Computed values

When an O atom (bonded to 1 Ga and 3 Zn; 3.82 Å from the defect) at interstitial H (charge -1; as a hydroxyl; nearest metals In at 2.5 Å, In at 2.5 Å, In at 2.8 Å, Zn at 2.8 Å and In at 3.0 Å) in amorphous InGaZnO4 cooled from the melt at 270 K/ps is calculated with LAK on r2SCAN geometries (remark: such values missed their lab check; a learned potential made the glass; metals trap two of the electrons, and in HSE06 such forms are almost never as stable as charge +1), the quadrupole coupling C_Q of ¹⁷O is 1.84 MHz.